Simulation summary

HSE06 ΔSCF on r2SCAN geometries predicts that a Zn atom (with a share of the trapped electrons; neighbours O at 2.03, 2.08 and 2.10 Å; nearest metal Zn at 2.44 Å; 1.54 Å from the defect) at an O vacancy (charge 0; the missing O was bonded to 4 Zn; nearest metals Zn at 1.5 Å, Zn at 1.7 Å, Zn at 2.4 Å, Zn at 2.9 Å and Zn at 3.0 Å) in non-crystalline Ga-Zn oxide of metal composition Ga:Zn = 1:5 (remark: not checked against measurements; a learned potential made the glass; includes a lasting rearrangement of the glass) has a Zn 2p BE shift vs. mean Zn BE of the defect-free film of -0.31 eV. DFT-r2SCAN gives F solute at the Σ9 (114)[1-10] STGB in fcc Ir (substituting for Ir, 0.8 solute atoms per nm²) (remark: a lower structure may exist) a minimum F-Ir distance of 2.06 Å, a Bader charge of the F solute of -0.65 e and a segregation-induced normal expansion of the grain boundary, relative to the undecorated boundary of 0.00 Å. r2SCAN+rVV10 predicts that polar orthorhombic (Pca21) HfO₂ with Y on 6.25% of the cation sites and compensating vacancies on 1.56% of the O sites ((001) film at +3% biaxial strain, one quasi-random Hf30Y2O63 cell, uniform polarization reversal through the tetragonal structure) (remark: not checked against measurements; the tetragonal structure is no minimum here, so the path may pass by others) has a ΔE between final and initial polarization states, E_final − E_initial, with dopants kept on their original sites of 15.2 meV per formula unit and a half of the polarisation reversal 2P_s along the c-axis of 37.3 μC/cm². rev-vdW-DF2//r2SCAN+rVV10 predicts that the reaction O-H* + InMe3 → O-InMe2* + CH4 (first ligand exchange) on hydroxylated rutile-SnO₂(110) carrying 4.7 terminal OH nm⁻² and 4.7 bridging OH nm⁻² (1.29 nm² cell) (remark: r2SCAN+rVV10 missed its lab check on barriers; other bonds change too; sensitive to the slab's thickness) has a forward reaction barrier from the adsorbed state of 0.26 eV, a relative energy of the transition state (zero = separated reactants) of -0.42 eV, a backward barrier from the adsorbed products of 1.66 eV and an overall energy barrier including desorption (largest rise from any state to a later one) of 0.26 eV. HISS predicts that Au on Mg's site in MgO (Fm-3m) (net spin 0 μB at charge +3 and 1 μB at charge +2) has a generalized coordinate change ΔQ, charge states +3/+2 of 1.57 amu^½ Å and a largest atom displacement on changing charge state, +3/+2 of 0.23 Å. DFT-HSE06 gives S on C's site next to interstitial C in 4H-SiC (P63mc) (in its lowest form at each charge) (remark: not checked against measurements) an algebraically smallest eigenvalue of Pij, the elastic dipole tensor, in the +1 charge state with EF at the valence-band edge (positive if the crystal expands) of 12.3 eV, a middle eigenvalue of the elastic dipole tensor, charge state +1, EF at the valence band maximum (positive for lattice expansion) of 25.1 eV and a largest eigenvalue of the defect force-dipole tensor at charge +1, with the Fermi level at the valence band edge (positive when the defect expands the lattice) of 53.3 eV. DFT-r2SCAN predicts that Ge on Si's site next to Ti on Si's site in β-Si3N4 (P63/m) (charge 0, atom: Ti with 4 N at 1.87 to 1.89 Å, part of the defect) has a ground-state Bader charge of Ti of 2.05 e. rev-vdW-DF2 with HSE06 band edges predicts that the point defect La_Zn in zinc-blende ZnS (#216) (with the pure elements as reservoirs) (remark: not converged with the cell's size; not checked against measurements) has a defect formation energy E^f for a mid-gap Fermi level of -1.23 eV and a stable charge state q at midgap EF of 1 e. DFT-HSE06 gives the Ca_Y–Hf_Y pair in cubic yttrium oxide (#206) (in its lowest form at each charge) (remark: the supercell may bias an open shell's anisotropy; unreliable, as a carrier is only weakly bound; not checked against measurements) an algebraically smallest eigenvalue of Pij, the elastic dipole tensor, in the -1 charge state with EF at the valence-band edge (positive if the crystal expands) of -3.5 eV, a middle eigenvalue of the elastic dipole tensor, charge state -1, EF at the valence band maximum (positive for lattice expansion) of -3.0 eV and a largest eigenvalue of the defect force-dipole tensor at charge -1, with the Fermi level at the valence band edge (positive when the defect expands the lattice) of -0.3 eV. r2SCAN on r2SCAN+rVV10 geometries predicts that a surface Co atom (bonded to 9 Co, and to O of the adsorbate; 0.1 Å above the adsorbate-free surface's top heavy atom; one of 2 alike) beside the adsorbed product of the step OMe* → O* + CH3* (earlier: OMe is adsorbed alone) on clean Co(0001) surface (coverage 1.19 per nm²) (remark: the product may have lower forms) has a ground-state Bader charge of Co of 0.25 e, a QTAIM charge of Co in the presence of the core hole, including the hole's charge of 0.10 e, a ground-state local spin moment of Co of 1.88 μB and a local spin moment of Co in the presence of the core hole of 0.56 μB. ωB97M-V//ωB97X-D3(BJ) gives the reactant-side complex (gas-phase protolysis, WBr₅ + HCOOH → W(HCOO)Br₄ + HBr) (doublet) (remark: not checked against measurements; strong spin-orbit coupling is left out) a ΔH(298 K) relative to separated reactants of -74.8 kJ/mol. DFT-r2SCAN gives tetragonal titanium aluminide (#123) (L10 structure, in compression along [100], other stresses relaxed) (remark: run without spin, though a magnetic state lies lower at the highest stress) a relative volume change at 12% compressive strain of -2.7 %, a relative volume change at 14% compressive strain of -2.8 % and a relative volume change at 16% compressive strain of -2.7 %. DFT-r2SCAN predicts that InAlP₂, P-4m2 phase, with 6.25% of P replaced by Te (1.4 × 10^21 cm^-3) (ordered alloy, periodic array of neutral dopants, at the undoped r2SCAN lattice, no spin-orbit coupling) (remark: not checked against measurements) has a number of conduction electrons per impurity atom of 1. DFT-r2SCAN predicts that the O_P–Hᵢ pair in zinc-blende gallium phosphide (#216) (charge 0) (remark: such values missed their lab check, which had only other elements; one k-point can split like atoms by about 0.3 eV) has an initial-state EB(defective) − EB(pristine) for Ga 2p, averaged over 3 atoms 2.2 Å from the defect center of 0.52 eV, an initial-state Ga 2p core-level shift ΔEB with respect to the perfect crystal for the atom at 2.5 Å from the defect centre of -0.98 eV, an initial-state P 2p core-level shift ΔEB with respect to the perfect crystal for the atom at 3.7 Å from the defect centre of 0.10 eV, an initial-state EB(defective) − EB(pristine) for P 2p, averaged over 3 atoms 3.9 Å from the defect center of -0.16 eV, an initial-state EB(defective) − EB(pristine) for P 2p, averaged over 3 atoms 4.0 Å from the defect center of -0.06 eV and an initial-state EB(defective) − EB(pristine) for Ga 2p, averaged over 3 atoms 4.6 Å from the defect center of -0.06 eV. DFT-HSE06 gives the Hf_La–Hf_La pair in A-lanthanum oxide (charge +1, spin 1/2, about C1 symmetry, nucleus: O with 1 Hf at 2.05 Å and 3 La at 2.39 to 2.46 Å, 2.05 Å from the atom with the most spin, mean of 2 alike) (remark: this charge is never the stable one) an isotropic ¹⁷O hyperfine constant A_iso of -4.19 MHz, a uniaxial hyperfine constant b of the oxygen-17 nucleus (A∥ = a + 2b) of -4.44 MHz, a N↑ − N↓ in the atom's Voronoi cell of 0.068 electrons, a l = 0 projected spin population in the atom's PAW sphere of 0.001 electrons and an integrated p spin density inside the atomic PAW sphere of 0.018 electrons. r2SCAN+rVV10 predicts that a vacuum-separated ZrO₂ (011) slab containing 8 cation planes and constructed from the non-centrosymmetric orthorhombic structure (space group Pca2_1) (polar axis c, bare) (remark: not checked against measurements; it may have no barrier to the lower form; only metastable) has a cation layer 1–2 spacing (numbering from the +P face) of 1.342 Å, a cation layer 2–3 spacing (numbering from the +P face) of 2.065 Å, a cation layer 3–4 spacing (numbering from the +P face) of 1.692 Å, a cation layer 4–5 spacing (numbering from the +P face) of 2.069 Å, a cation layer 5–6 spacing (numbering from the +P face) of 1.494 Å and a cation layer 6–7 spacing (numbering from the +P face) of 2.072 Å. DFT-HSE06 gives the Ca_Ga–Cd_Ga pair in wurtzite gallium nitride (charge -1, spin 1/2, about Cs symmetry, nucleus: N with 3 Ga at 1.90 to 1.91 Å and 1 Cd at 2.16 Å, 3.34 Å from the atom with the most spin, mean of 2 alike) a ¹⁴N Fermi contact hyperfine constant of 2.08 MHz, a dipolar hyperfine coupling T of ¹⁴N (A∥ = A_iso + 2T) of 2.03 MHz, a ¹⁴N nuclear quadrupole coupling constant of -0.70 MHz, an electric field gradient asymmetry parameter of 0.25, a N↑ − N↓ in the atom's Voronoi cell of 0.035 electrons and a l = 0 projected spin population in the atom's PAW sphere of 0.001 electrons. HSE06 on r2SCAN geometries predicts that an O atom (bonded to 3 Ga and 1 Zn; to 3 Ga without the defect; 3.84 Å from the defect) at an O vacancy (charge +2; the missing O was bonded to 2 Ga and 1 Zn; nearest metals Ga at 2.0 Å, Ga at 2.1 Å, Zn at 2.1 Å, Ga at 2.2 Å and Ga at 3.2 Å) in amorphous Ga-Zn oxide (Ga:Zn = 1:1) (remark: such values missed their lab check; a learned potential made the glass; includes a lasting rearrangement of the glass) has a C_Q(¹⁷O) of 3.92 MHz. transition-state theory with Eckart tunneling on PW6B95-D3(BJ)//ωB97X-D3(BJ) predicts that the gas-phase ligand exchange WOF4 + SiH(CH3)3 → WH(O)F3 + SiF(CH3)3 (remark: not checked against measurements) has a decadic logarithm of the reaction rate constant in cm³ per molecule per second at 100 °C in the high-pressure limit of -22.4, a decadic logarithm of the reaction rate constant in cm³ per molecule per second at 200 °C in the high-pressure limit of -20.8, a decadic logarithm of the reaction rate constant in cm³ per molecule per second at 300 °C in the high-pressure limit of -19.7 and a decadic logarithm of the reaction rate constant in cm³ per molecule per second at 400 °C in the high-pressure limit of -19.0. rev-vdW-DF2 predicts that an ordered monolayer of the phosphonic acid C12H24F3O3P (R-PO(OH)2 → RPO3H* + ½ H2, R = 12,12,12-trifluorododecyl) on bare Ta(110) surface (3.72 molecules per nm², 2 per cell) has a number of gauche defects in the chains of 0 per cell, a number of adsorbate–surface bonds averaged over the molecules of 3 per molecule and an average distance from the adsorbate's O to the surface Ta atoms it is bonded to of 2.24 Å. DFT-PBEsol gives diffusion of the interstitial H along the coincidence interface of tetragonal MoSi2(110) with Ta-terminated WC-type TaN(0001) (matched at 4:9 surface cells, rotated by 0.1°, TaN strained by 2.8% and 2.5%) (remark: the same calculation in r2SCAN missed its lab check; an idealized interface) a segregation energy of the defect from the MoSi₂ lattice interior (negative = trapped at the boundary) of -1.00 eV. harmonic transition-state theory on optB88-vdW//rev-vdW-DF2 gives Ta(CH₃)₃Cl₂* → Ta(CH₂)(CH₃)₂Cl₂* + H* over Al-terminated Al₃Ta(110) in the presence of 3.6 CH₃CH(CH₂)CH₃ per nm² (1.4 nm² cell) (remark: the same calculation in rev-vdW-DF2 missed its lab check on clean surfaces' barriers; the layer rearranges into a higher form than its reference, and a lower one may exist; may be too fast, as any rise to the separated fragments isn't counted) a log₁₀ of the forward rate constant kf (s⁻¹) at 200 °C of -4.8, a log₁₀ of the forward rate constant kf (s⁻¹) at 300 °C of -2.0, a log₁₀ of the forward rate constant kf (s⁻¹) at 400 °C of 0.0 and a log10(sr) at 300 °C, with sr the reactive sticking coefficient without blocking by the layer of -13.8. DFT-PBEsol gives a single Ir adatom on monolayer h-BN under 3% of biaxial tension (remark: the same calculation in r2SCAN+rVV10 missed its lab check on barriers; functionals disagree on its spin) an Ed (hopping, easiest direction) of 0.303 eV. DFT-HSE06 gives the Ge_Al–V_Al pair in alpha-alumina (#167) (in its lowest form at each charge) (remark: the spin is unsure; the supercell may bias an open shell's anisotropy; not checked against measurements) a Fermi level above EV at which the stable charge state changes between 0 and -1, for a hydrostatic volume change of -1.5% of 1.349 eV, a Fermi level above EV at which the stable charge state changes between 0 and -1, for a hydrostatic volume change of +1.5% of 1.351 eV, a Fermi level above EV at which the stable charge state changes between 0 and -1, with -2% biaxial strain in the (001) plane of 1.277 eV, a Fermi level above EV at which the stable charge state changes between 0 and -1, with +2% biaxial strain in the (001) plane of 1.242 eV, a (0/-1) charge transition level above the VBM at -1% strain under uniaxial stress along [100], most favorable defect orientation of 1.337 eV and a (0/-1) charge transition level above the VBM at +1% strain under uniaxial stress along [100], most favorable defect orientation of 1.334 eV.